Calculated properties

With DFT (r2SCAN), we obtain for an O atom (bonded to 3 In and 1 Zn at 2.10 to 2.34 Å) in amorphous In-Ga-Zn oxide (In:Ga:Zn = 4:2:3) (defect-free, quenched sample 2) (remark: such values missed their lab check; a learned potential made the glass) a C_Q (e²qQ/h) of ¹⁷O of 4.59 MHz and a quadrupolar asymmetry of 0.50.
Calculations on an O atom (bonded to 2 In and 2 Zn; 3.18 Å from the defect) at an O vacancy (charge 0; the missing O was bonded to 1 In, 1 Ga and 2 Zn; nearest metals Ga at 1.5 Å, Zn at 1.7 Å, In at 2.3 Å, Zn at 2.6 Å and Zn at 3.3 Å) in a-InGaZnO4 with HSE06 on r2SCAN geometries (remark: such values missed their lab check; a learned potential made the glass; the sign means little, as η is near 1) yield a C_Q (e²qQ/h) of ¹⁷O of -2.07 MHz.
Calculations on an O atom (bonded to 2 In and 2 Zn; 3.00 Å from the defect) at an O vacancy (charge 0; the missing O was bonded to 3 In and 1 Ga; nearest metals Ga at 1.6 Å, In at 1.9 Å, In at 2.4 Å, In at 2.4 Å and Ga at 3.5 Å) in a-InGaZnO (In:Ga:Zn = 2:1:2) with DFT (r2SCAN) (remark: such values missed their lab check; a learned potential made the glass) yield a C_Q (e²qQ/h) of ¹⁷O of -1.85 MHz and a quadrupolar asymmetry of 0.58.
Calculations on an O atom (bonded to 3 In at 2.04 to 2.24 Å) in amorphous In2O3 (defect-free, quenched sample 2) with HSE06 on r2SCAN geometries (remark: such values missed their lab check; a learned potential made the glass) yield a C_Q (e²qQ/h) of ¹⁷O of -4.28 MHz.